Calculated properties

* In5Ga3Te3Se5 (space group Cm), -3% uniaxial strain along [010]: PBE+D3(BJ) largest Te–ligand distance in the first coordination shell 2.813 Å, ⟨ε⊥⟩ 0.736 %